* monoclinic ZrO<sub>2</sub>, Zr vacancy defect (VZr), charge -3, spin 1/2, about C1 symmetry, nucleus: O with 2 Zr at 2.06 to 2.12 Å and 1 O at 2.20 Å, with the most spin: DD-PBE0 on HSE06 geometries (remark: this charge is never the stable one) ¹⁷O A<sub>iso</sub> -39.4 MHz, anisotropic part b of the ¹⁷O hyperfine interaction (A∥ = a<sub>iso</sub> + 2b) -118 MHz, ¹⁷O C<sub>Q</sub> -12.6 MHz, Voronoi atomic spin population ρ 0.772 electrons
* InGaZnO4 [P2/m], N on O's site next to Si on Ga's site, Ga and Zn ordered in rows, charge +1, spin 1/2, on the O site with 2 Ga and 2 Zn at a mean 2.03 Å, about C1 symmetry, nucleus: O with 1 Si at 1.69 Å and 3 In at 2.27 to 2.32 Å, 2.6 Å from the atom with the most spin: DD-PBE0 on HSE06 geometries ¹⁷O A<sub>iso</sub> -9.86 MHz, anisotropic part b of the ¹⁷O hyperfine interaction (A∥ = a<sub>iso</sub> + 2b) -7.15 MHz, ¹⁷O C<sub>Q</sub> -2.38 MHz, Voronoi atomic spin population ρ 0.039 electrons
* α-quartz SiO2 [P3221], C on O's site, charge -1, spin 1/2, about C1 symmetry, nucleus: O with 2 Si at 1.59 to 1.64 Å, 2.81 Å from the atom with the most spin: PBEsol on HSE06 geometries ¹⁷O A<sub>iso</sub> -6.20 MHz, anisotropic part b of the ¹⁷O hyperfine interaction (A∥ = a<sub>iso</sub> + 2b) -1.32 MHz, ¹⁷O C<sub>Q</sub> -4.94 MHz, Voronoi atomic spin population ρ 0.008 electrons
* α-Al2O3 [R-3c], interstitial H next to interstitial H, charge +1, spin 1/2, about C1 symmetry, nucleus: O with 4 Al at 1.87 to 2.01 Å and 1 H at 1.94 Å, 1.94 Å from the atom with the most spin: DFT-HSE06 (remark: this charge is never the stable one) ¹⁷O A<sub>iso</sub> -32.9 MHz, anisotropic part b of the ¹⁷O hyperfine interaction (A∥ = a<sub>iso</sub> + 2b) -10.2 MHz, ¹⁷O C<sub>Q</sub> 2.17 MHz, EFG asymmetry parameter η 0.52, Voronoi atomic spin population ρ 0.056 electrons, s contribution to the site's PAW-sphere spin magnetisation 0.004 electrons